Computed values

compound  symmetry  case  method  remark  result  observed
HfSeTe  P-3m1, no. 164  2D slab, 1 layer  rev-vdW-DF2  doubtful  vacuum work function 4.88 eV  -
bismuth manganite  Pnma, no. 62  -  hybrid DFT (HSE06)  -  DOS near EF (about ±0.4 eV) 0.045 states/eV per atom; spin polarization P close to the Fermi level 100 %; maximum local spin moment 3.642 μB  BiMnO3 (monoclinic perovskite, C2): ordered moment = 3.2 μB (for Mn, 20 K, neutron powder diffraction)
NiYSiN(100) slab  P4/nmm, no. 129  5.4 Å film  DFT (r2SCAN)  -  avg. NN distance rNN 1.983 Å; vertical distance between the film's topmost and bottommost nuclei 3.970 Å; separation of the closest pair of atoms 1.720 Å  -
ordered WSi1.5Ge0.5(010) slab  Amm2, no. 38  9.1 Å film  optB88-vdW  doubtful: it includes the strain energy of another functional's geometry  γ_surf 2.10 J/m2  -
MoWNb2C4(11-20) slab  P3m1, no. 156  4.4 Å film  DFT (PBEsol)  -  vacuum work function 4.10 eV  -
AlTlLi2Se4  I-4, no. 82  neutral vacant selenium site (Va_Se), 32-atom cell, from the pure elements  SevenNet-l3i5 (machine-learned potential)  -  E_form 1.62 eV  -
Sr2CuO3  Immm  Gd substituting for Sr, 1 in 10  DFT (r2SCAN)  -  DOS near EF (about ±0.4 eV) 0.126 states/eV per atom; spin polarization P close to the Fermi level -16.30 %; net spin magnetization integrated over the cell 7 μB; maximum local spin moment 6.761 μB  -
ordered Mg0.5Zn0.5Se  P3m1, no. 156  -  DFT (r2SCAN)  -  a 4.097 Å; unit cell dimension c 20.17 Å  -
BiIn10Au4  P-1, no. 2  neutral vacant gold site (Va_Au) (site 1 of 2), 30-atom cell  DFT-LDA  -  DOS near EF (about ±0.4 eV) 0.396 states/eV per atom  -
4Ha-tantalum diselenide  -  substitutional germanium on the selenium site (Ge_Se) (site 1 of 4), 1 in 24  HSE06+D3(BJ)  -  DOS near EF (about ±0.4 eV) 0.524 states/eV per atom  -
CV2  P-3m1, no. 164  substitutional sulfur on the carbon site (S_C), 1 in 9  DFT (r2SCAN)  -  a 2.918 Å; unit cell dimension c 4.514 Å; average bond length at the dopant site (6 nearest neighbors) 2.170 Å; change in average atomic volume 3.184 %  -
Zn3Pt4Sc2  C2/m, no. 12  -  SCAN+rVV10  -  optical reflectivity at a wavelength of 589 nm 54.49 %; refractive index at a wavelength of 589 nm 3.138; extinction coefficient k at 589 nm 3.234; refractive index at a wavelength of 193 nm 1.567; extinction coefficient k at 193 nm 2.130  -
barium metavanadate  C2/m, no. 12  substitutional phosphorus on the oxygen site (P_O) (site 2 of 3), 1 in 36  hybrid DFT (HSE06)  doubtful: it includes the strain energy of another functional's geometry  energy of substitution 5.61 eV  -
PtSnTiS6  R3, no. 146  2D slab, 3 layers  rVV10  -  cleaving energy 0.41 J/m2  -
Ba4BO7  P1, no. 1  far pair  mBEEF  -  theoretical width of the largest electronic gap close to EF 2.146 eV; theoretical HOMO-LUMO energy gap ΔEHL 0.416 eV  -
Pb2TeO5  P-1  -  DFT (r2SCAN)  -  theoretical width of the largest electronic gap close to EF 2.022 eV; theoretical HOMO-LUMO energy gap ΔEHL 2.022 eV  -